[HSE06-D3(BJ)] (101) surface of α-cristobalite SiO2 with 4.9 Q³ silanols/nm², band of the O-H stretch of hydrogen-bonded OH bonded to Hf and Si (one mode per cell) at the reacting site before the step O-HfCl3* + H2Se → O-HfCl2(SeH)* + HCl (earlier: HfCl4 binds at O-H and loses Cl as HCl), A_cell = 1.6 nm² (remark: such values missed their lab check in r2SCAN+rVV10): harmonic vibrational frequency = 3656 cm^-1